formula  space group  case  method  remark  result
bare Ru(0001) slab  -  reaction MoCp2H2 → MoH(C5H5)2* + H* (MoCp2H2 = bis(cyclopentadienyl)dihydridomolybdenum), A = 1.01 nm² per cell  r2SCAN+rVV10  a structure isn't fully relaxed  Bader charge of the reacting Ru atom at the transition state -0.06 e; Bader charge of the reacting Mo atom at the transition state 1.31 e; Bader charge of the reacting H atom at the transition state -0.22 e
ScAl7N8  Cm  Zr on Al's site, an ordered alloy, on the 2a site with 4 N neighbours at a mean 1.91 Å  DD-RSH-CAM  this method missed its lab check  highest stable charge state 1 e; lowest stable net charge -1 e
a vacancy of S in free-standing monolayer WS2 (2H) under 4% biaxial tension  -  -  hybrid DFT (HSE06)  -  stable charge state at midgap Fermi level 0.00 e; lone stable charge state 0.00 e
Rh(111) (clean surface)  -  C atom (bonded to 3 H and Al, and to Rh of the surface) of intact adsorbed AlMeCl2, adsorbate coverage of 1.01 per nm²  PBEsol ΔSCF on r2SCAN+rVV10 geometries  not checked against measurements  core-level C 1s binding-energy shift (relative to C bonded to 3 H and Al in gaseous AlMeCl2, after adding the adsorbate-free surface's work function) -1.57 eV
clean TiN(100) surface  -  F atom (in C2F3O2; bonded to C; one of 3 alike) of reacted CF3COOH (split into C2F3O2 (on Ti) and H (on N)), adsorbate coverage of 0.86 per nm²  RPBE ΔSCF on r2SCAN+rVV10 geometries  its lab check passed, but had no case like this; other products may be lower; the hole is probably overscreened in this small cell; a charge-transfer final state, so the main line may lie higher  F 1s core-level binding energy (CLBE, Fermi-level reference, aligned to one measured peak) 688.96 eV
gaseous BBr2⁺  -  singlet, cation of: boron dibromide  ωB97X-D3(BJ)  -  ω_1 (harmonic, 4 modes in ascending order) 283 cm^-1; ω_2 (harmonic, 4 modes in ascending order) 285 cm^-1; ω_3 (harmonic, 4 modes in ascending order) 340 cm^-1; ω_4 (harmonic, 4 modes in ascending order) 1290 cm^-1
Ca2MgPd2  Immm  -  r2SCAN+SOC  not checked against measurements  λ 0.170; transport electron-phonon coupling constant λ_tr along a 0.162; transport electron-phonon coupling constant λ_tr along b 0.175; transport electron-phonon coupling constant λ_tr along c 0.164; ω_log 13.9 meV
amorphous multicomponent oxide with In, Ga and Zn cations in a mole ratio of 1:3:2  -  Zn atom (neighbours O at 1.84, 1.89 and 1.95 Å; nearest metal Ga at 2.91 Å; 2.4 Å from the defect) at an O vacancy (charge +2; the missing O was bonded to 1 Ga and 2 Zn; nearest metals Zn at 2.4 Å, Zn at 2.6 Å, Ga at 2.8 Å, Ga at 3.4 Å and Ga at 3.4 Å)  LAK ΔSCF on r2SCAN geometries  not checked against measurements; a learned potential made the glass; without the cell's charged background, about 0.2 eV higher per unit of positive charge  core-electron binding energy shift ΔCEBE of Zn 2p from the Zn mean in the defect-free film 0.31 eV
unmodified tungsten (110)  -  ordered monolayer of the alkyne C8H6 (R-C≡CH → RCC* + ½ H2, R = phenyl), surface density 3.54 molecules per nm², 1 in each cell  rev-vdW-DF2  this kind of calculation missed its lab check  monolayer thickness (top atom of the uncoated surface to top atom of the molecules, excluding H) 5.3 Å
N on O's site in amorphous In-Ga-Zn oxide (In:Ga:Zn = 1:1:4)  -  charge 0, with N bonded to Ga at 1.87 Å, Zn at 1.89 Å, Zn at 1.93 Å  DFT (r2SCAN)  a learned potential made the glass  Bader charge q_Bader of that N -1.15 e
CoCp(CO)2 adsorbed on bare bixbyite Y2O3(111)  -  molecularly adsorbed at 0.52 per nm²  r2SCAN+rVV10  -  largest change in C-C bond length on adsorption -0.013 Å
decomposition of adsorbed CHNH to adsorbed CH and adsorbed NH on Al/Sc-terminated Al3Sc(111)  -  -  RPBE//rev-vdW-DF2  not checked against measurements  reaction energy at infinite separation of the adsorbed species -0.63 eV
the second transition state in the aqueous cleavage of the Ge-N bond of Ge(OH)3-NHGe(OH)3 (a cluster model of the oxidised surface of a nitride of Ge) by OH⁻  -  3 further explicit waters, etchant at 1 mol/L, associative path; at this point: H transfer  ωB97M-V/SMD//B3LYP-D4  -  WBI(Ge–N_leaving) 0.52; charge of the central Ge in Knizia's intrinsic atomic orbital scheme 1.68 e; IAO charge on the leaving N -0.98 e
OC(O)C(O)O* dissociation to 2 CO2* on Cu(111)  -  -  RPBE//rev-vdW-DF2  -  E_TS − E_IS, with the adsorbed reactant as initial state 0.39 eV
gaseous CF2Br2⁻  -  doublet, anion of: dibromodifluoromethane  ωB97X-D3(BJ)  -  F–C–F valence angle 106 °
hydroxylated α-cristobalite SiO2(101) (single silanols, 4.9 OH/nm²)  -  Al atom (bonded to 3 O, and to O of the surface) of intact adsorbed Al(OMe)3, adsorbate coverage of 0.61 per nm²  PBEsol ΔSCF on r2SCAN+rVV10 geometries  its lab check passed, but had no case like this; its calibration, in a metal, may not carry over  BE(Al 2p3/2) relative to E_vac of the surface prior to adsorption (single-line experimental calibration) 79.50 eV
ZrAl3  I4/mmm, No. 139  cobalt replacing aluminum (CoAl), Al sublattice 4d, Strukturbericht D0_23  RPBE  it's magnetic in only some functionals  local magnetic moment of the Co defect atom, positive when parallel to the cell's total moment 1.05 μB
amorphous multicomponent oxide with In, Ga and Zn cations in a mole ratio of 1:2:1  -  O atom (bonded to 1 Ga and 2 Zn at 1.85 to 1.97 Å), defect-free quenched configuration #3  r2SCAN with semicore states  such values missed their lab check; a learned potential made the glass  ¹⁷O quadrupolar coupling constant C_Q 5.15 MHz
bare anatase TiO2(101)  -  reaction Ti(Me2amd)2* + H(Me2amd)(g) → Ti(Me2amd)3* + H* (on O) (Me2amd = N,N'-dimethylacetamidinate) at a top Ti atom (originally bonded to 5 O), 1.55 nm² cell  rev-vdW-DF2//r2SCAN+rVV10  not checked against measurements; a state may be metastable  ligand-uptake reaction energy -0.19 eV
amorphous Al2O3 surface at a coverage of 7.2 OH per nm²  -  surface Al atom (bonded to 5 O, and to O of the adsorbate; 1.8 Å below the adsorbate-free surface's top heavy atom) beside intact adsorbed Ti(OMe)4, adsorbate coverage of 0.90 per nm²  r2SCAN on r2SCAN+rVV10 geometries  one small patch, and a learned potential made the glass; the surface is metastable, as it has a lower form  Q_Bader of Al (ground state) 2.52 e; q_Bader(Al) with the core hole (hole charge included) 2.96 e
amorphous-phase Ga2O3  -  O atom (bonded to 3 Ga; 2.94 Å from the defect) at an O vacancy holding two H (charge +2; as one H on metal and a hydroxyl; the missing O was bonded to 3 Ga; nearest metals Ga at 1.8 Å, Ga at 1.9 Å, Ga at 2.2 Å, Ga at 2.8 Å and Ga at 2.9 Å)  DFT (r2SCAN)  not checked against measurements; a learned potential made the glass; without the cell's charged background, about 0.2 eV higher per unit of positive charge; with the core hole its sign may differ  ΔE_B(O 1s, initial state) with respect to the pristine-film O average 0.02 eV; defect-induced initial-state shift in the O 1s binding energy of the same atom 0.18 eV
a-HfO2 with a surface OH coverage of 6.7 per nm²  -  RuO4 adsorbed, A = 1.19 nm² per cell  transition-state theory on HSE06-D3(BJ)//r2SCAN+rVV10  not checked against measurements; a structure isn't fully relaxed; one patch of a glass that a learned potential made  activation energy of non-dissociative desorption at 250 °C (Arrhenius) 0.65 eV; log10 of the first-order rate constant for molecular desorption in s⁻¹ at 150 °C 8.1; log10 of the first-order rate constant for molecular desorption in s⁻¹ at 250 °C 9.6; log10 of the first-order rate constant for molecular desorption in s⁻¹ at 350 °C 10.6; log10 of the first-order rate constant for molecular desorption in s⁻¹ at 450 °C 11.2
amorphous In-Ga-Zn oxide (In:Ga:Zn = 1:1:2)  -  O atom (bonded to 1 In, 1 Ga and 1 Zn at 1.86 to 2.19 Å), defect-free, quenched sample 4  HSE06 on r2SCAN geometries  such values missed their lab check; a learned potential made the glass; the sign means little, as η is near 1  ¹⁷O quadrupolar coupling constant C_Q -3.34 MHz
YAu2  I4/mmm  r2SCAN structure  DFT (r2SCAN)  -  v_F (Fermi-surface average) 7.79 ×10⁵ m/s
gas-phase reaction GaH3 + H2O → GaH2(OH) + H2  -  -  CCSD(T)//PBE0-D3(BJ)  not checked against measurements; the barrier from the reactants' complex may be much higher  enthalpy of activation, ΔH‡, at T = 298 K for a single step, with separated reactants as the zero of enthalpy 47.1 kJ mol⁻¹
interstitial H near the interface of Si0.75Ge0.25 on Si(001) with the Si0.75Ge0.25 coherently strained  -  8.3 Å from interface 1 inside Si0.75Ge0.25, charge-dependent bonding: 2 Si at +1, 1 Si at -1  HISS  one site in one model; the same calculation in HSE06 missed its lab check  trap energy E_T − E_V for the +1/-1 transition, with respect to the Si0.75Ge0.25 valence band 0.71 eV
ZnGaInO4  P2/m, No. 10  aluminum–zinc defect pair (AlGa–ZnGa), Ga/Zn row ordering, q = -1  DFT (r2SCAN)  such values missed their lab check, which had only other elements  ΔE_B(Zn 2p) w.r.t. perfect bulk (initial-state approx., 1 atom, 1.5 Å from defect center) -0.52 eV; initial-state Zn 2p core-level binding energy shift relative to the pristine crystal, averaged over 2 atoms at 2.8 Å from the defect center (lower value of 2 inequivalent site types at that distance) -0.53 eV; initial-state ΔE_B(Zn 2p) w.r.t. perfect crystal (avg. of 2 atoms at r = 2.8 Å from defect center, higher-valued of 2 site types at this r) -0.34 eV; initial-state contribution to the Ga 2p XPS binding-energy shift from the pristine crystal, averaged over 2 atoms 3.6 Å from the defect centre -0.33 eV
Sr3Ti2O7 in the Ruddlesden-Popper structure  -  (001)-oriented film under 0% biaxial strain, space group I4/mmm, axes of the ideal Ruddlesden-Popper cell with a ≤ b  DFT-PBEsol  not checked against measurements  lattice parameter a 3.886 Å; b 3.886 Å; lattice parameter c 20.222 Å; cell volume divided by the number of formula units 152.72 Å³; average M–X–M angle between connected octahedra 178.5 °
TiN(100) (bare) vs. a-Si3N4 (NH2: 4.3 nm⁻², NH: 4.3 nm⁻²)  -  initial uptake of tricarbonyl(trimethylenemethane)ruthenium after the inhibitor hexafluoroacetylacetone (enol) (100 Pa; a layer with a one-molecule gap in each cell wherever it stays), precursor pressure of 10 Pa  transition-state theory on optB88-vdW//r2SCAN+rVV10 (no better than guessing on published processes)  r2SCAN+rVV10 missed its lab check on sticking probabilities; first steps on ideal surfaces, not a film's selectivity; one patch of a glass that a learned potential made; the limits are for a further step that takes 1 s or no time; the slab has a lower form; this approach missed its lab check on selectivity; uptake on Si3N4 may be too low; uptake on TiN(100) is rough  lower limit of log10 of the uptake rate on TiN(100) over that on Si3N4 at 150 °C -15.1; lower limit of log10 of the uptake rate on TiN(100) over that on Si3N4 at 250 °C -14.7; lower limit of log10 of the uptake rate on TiN(100) over that on Si3N4 at 350 °C -14.4; upper limit of the base-10 logarithm of the uptake rate on TiN(100) relative to Si3N4 at 150 °C -3.9; upper limit of the base-10 logarithm of the uptake rate on TiN(100) relative to Si3N4 at 250 °C -1.0; upper limit of the base-10 logarithm of the uptake rate on TiN(100) relative to Si3N4 at 350 °C 0.0
ZrCl3  P63/mcm, No. 193  -  RPBE//rev-vdW-DF2  not checked against measurements; has imaginary modes; open d shells are described poorly without a U  G_f at 200 °C vs. solid Zr and Cl2 gas at 1 bar (harmonic) -1.401 eV atom⁻¹; G_f at 300 °C vs. solid Zr and Cl2 gas at 1 bar (harmonic) -1.344 eV atom⁻¹; G_f at 400 °C vs. solid Zr and Cl2 gas at 1 bar (harmonic) -1.288 eV atom⁻¹
amorphous multicomponent oxide with In, Ga and Zn cations in a mole ratio of 2:1:3  -  O atom (bonded to 1 Ga and 3 Zn at 1.83 to 2.19 Å), defect-free quenched configuration #1  r2SCAN with semicore states  such values missed their lab check; a learned potential made the glass  ¹⁷O quadrupolar coupling constant C_Q -4.48 MHz
gaseous In(allyl)2  -  name: bis(allyl)indium  binary-encounter-Bethe (BEB) theory on Hartree-Fock orbitals with an ωB97M-V threshold  not checked against measurements  total EI cross section (8 eV) 0.341 Å²; total EI cross section (10 eV) 1.22 Å²; total EI cross section (12 eV) 2.35 Å²; total EI cross section (15 eV) 4.36 Å²; total EI cross section (20 eV) 8.32 Å²; total EI cross section (30 eV) 14.0 Å²